When ordered HgSe0.6Te0.4 (Imm2) is calculated with r2SCAN+D4, the calculated E_gap is 0.00 eV.
When a neutral Ti vacancy (site 3 of 3) in Ti5Ta3C4 (R3m) (24-atom cell, from the pure elements) is calculated with vdW-DF-cx (remark: doubtful: it includes the strain energy of another functional's geometry), the E_form is 4.84 eV.
We ran r²SCAN on a neutral Zn vacancy (6-fold site) in Zn4SnGeO8 (C2/m) (28-atom cell) and found that its average displacement of first-nearest-neighbor atoms away from the defect site is 0.091 Å and its maximum change in position of a host atom is 0.184 Å.
We ran rev-vdW-DF2 on the (10-10) surface of Ti2NbRu6Al3 (P-3m1) (3.7 Å film) and found that its calculated E_gap is 0.00 eV.
We ran r²SCAN on neutral V_As (site 1 of 2) in In3PAs2 (P63mc) (36-atom supercell, referenced to the pure elements) and found that its E_form is 2.74 eV.
We ran HSE06 on ordered NaCdAs0.5P0.5 (P-4m2) and found that its mixing energy relative to NaCdAs and NaCdP in the F-43m structure is 3.074 meV atom⁻¹.
We ran HSE06 on the (001) rock-salt indium monoselenide surface (t_film = 14.5 Å) and found that its density of states within about 0.2 eV of the Fermi energy is 0.374 states/eV per atom.
We ran PBEsol+DMFT on Mn_Li (3-fold site) in Li2TiTeO6 (R3) (sublattice concentration 1/8) and found that its largest lasting magnetic moment of any d shell in the paramagnetic regime is 4.815 μ_B and its largest instantaneous d-shell magnetic moment is 4.833 μ_B.
When the indium gallium aluminum phosphide InGa2Al3P6 (R3) is calculated with mBJ, the average electron effective mass is 0.35 mₑ.
When Hf_Y in yttrium tungsten oxide YWO4 (C2/c) (sublattice concentration 1/4) is calculated with r²SCAN, the a-axis length is 6.720 Å, the cell parameter along the b axis is 10.83 Å, the c-axis length is 5.034 Å, the ⟨d_NN⟩ (dopant site, 8-fold coordination) is 2.231 Å and the change in average atomic volume is -2.729 %.
We ran r²SCAN on the (010) surface of CdHg2SeTe2 (Cmc21) (11.7 Å film) and found that its mean distance to the closest neighbouring atom is 2.698 Å, its film thickness t from the outermost nuclear positions is 9.682 Å and its shortest interatomic distance d_min is 2.552 Å.
We ran PBEsol on intermetallic V2Pt3Zn (P4/mmm) and found that its K_0 is 241 GPa.
We ran HSE06 on the (110) intermetallic Mg3HfAu4 surface (P4/mmm) (t_film = 6.9 Å) (remark: doubtful: it includes the strain energy of another functional's geometry) and found that its γ_surf is 1.08 J m-2.
When Au_Pt in PtN2O2 (R-3m) (sublattice concentration 1/7) is calculated with DD-RSH-CAM, the calculated highest occupied to lowest unoccupied eigenvalue gap is 2.208 eV, the net spin magnetization integrated over the cell is 1 μ_B and the highest spin magnetic moment among all atomic sites is 0.272 μ_B.
When a (11-20)-oriented film of Ga4BP4Sb (ca. 8 Å thick, in the ordered crystal's own setting) is calculated with HISS, the calculated E_gap is 1.15 eV.
We ran vdW-DF-cx on neutral Au_i in intermetallic LaYAuZn (P4mm) (32-atom supercell, referenced to the pure elements) (remark: doubtful: it includes the strain energy of another functional's geometry) and found that its E_form is 0.05 eV.
We ran HSE06 on the (100) surface of In3Ga2AsSb4 (Imm2) (6.7 Å film) and found that its ionization energy is 4.88 eV.
We ran PET-OMAD-S+D3(BJ) (machine-learned potential) on an ultrathin sheet of ordered AgBr0.5I0.5 (P63mc) (3-layer slab) and found that its cleaving energy is 0.46 J m-2.
We ran PBEsol on Ru_Fe in zirconium iron platinum antimonide Zr2FePtSb2 (I-42d) (sublattice concentration 1/4) and found that its substitution energy E_sub is -0.31 eV.
When the (100) surface of MgAuCu2 (I4/mmm) (7.7 Å film) is calculated with PBEsol, the work function Φ is 4.16 eV.
When neutral V_Al in intermetallic CoPtNi2Al4 (I4/mmm) (32-atom host supercell) is calculated with SCAN+rVV10, the density of states within about 0.4 eV of the Fermi energy is 0.326 states/eV per atom, the degree of spin polarisation around E_F is 6.11 %, the net spin magnetization integrated over the cell is 6.177 μ_B and the highest spin magnetic moment among all atomic sites is 1.358 μ_B.
When Co2Pd2Ni5 (C2/m) is calculated with MACE-MPA-0 (machine-learned potential), the ΔH_f is 0.03 eV/atom.
When the (101) Al2TeSe4 surface (I4/m) (t_film = 9.7 Å) is calculated with HSE06, the mean distance to the closest neighbouring atom is 2.386 Å, the film thickness t from the outermost nuclear positions is 8.830 Å and the shortest interatomic distance d_min is 2.315 Å.
We ran HISS on Hg substituting for Au in Ca4AuBi3 (P4/mmm) (1 in 4) and found that its density of states within about 0.4 eV of the Fermi energy is 0.246 states/eV per atom.
When the (010) surface of Sr3Cd2P4 (C2/m) (4.3 Å film) is calculated with HSEsol, the electron affinity (EA) is 2.43 eV.
When In_Si (next to 4 Ir and 1 Si) in lanthanum iridium rhodium silicide La2Ir3RhSi4 (C222) (sublattice concentration 1/12) is calculated with HSE06, the density of states within about 0.4 eV of the Fermi energy is 0.289 states/eV per atom.
We ran OFR2 on the zirconium titanium germanide ZrTi5Ge3 (Amm2) (remark: doubtful: it includes the strain energy of another functional's geometry) and found that its ΔH_f is -0.60 eV/atom.
When the lanthanum tungsten nitride La2WN4 (Fddd) is calculated with PET-MAD-S 1.6+D3(BJ) (machine-learned potential), the lowest optical-branch frequency at the BZ center (negative for an imaginary mode) is 57.00 1/cm.
We ran r²SCAN on the magnesium vanadium oxide Mg3VO4 (Pm-3m) and found that its a-axis length is 4.232 Å.
When Cr_V in intermetallic V2W (Fd-3m) (sublattice concentration 1/16) is calculated with HSE06, the density of states within about 0.4 eV of the Fermi energy is 0.455 states/eV per atom.
We ran PBEsol on neutral Al_i in lanthanum scandium aluminum oxide La2ScAlO6 (R3) (30-atom host supercell) (remark: doubtful) and found that its net spin magnetization integrated over the cell is 0.279 μ_B and its highest spin magnetic moment among all atomic sites is 0.067 μ_B.
We ran PET-OMAD-S (machine-learned potential) on a neutral Ta vacancy (site 2 of 5) in Ta5VC3 (P3m1) (36-atom cell, from the pure elements) and found that its E_form is 4.91 eV.